| Compound | System | Functional | Remark | Initial-state Zn 1s core-level shift (CLS) from the mean Zn binding energy in the defect-free film [eV] | Initial-state zinc 1s core-electron binding energy minus that of the same atom without the defect [eV] |
|---|---|---|---|---|---|
| low-density a-InGaZnO4 (ρ = 5.53 g/cm³) | Zn atom (bonded to 4 O; to 6 O without the defect; 3.52 Å from the defect) at an O vacancy holding one H (charge -1; as H on metal; the missing O was bonded to 2 In and 1 Ga; nearest metals Ga at 2.0 Å, In at 2.6 Å, In at 2.9 Å, Ga at 2.9 Å and Zn at 3.3 Å) | r2SCAN | not checked against measurements; a learned potential made the glass; metals trap two of the electrons, and in HSE06 such forms are almost never as stable as charge +1; without the cell's charged background, about 0.2 eV higher per unit of positive charge; with the core hole its sign may differ | -1.05 | -0.33 |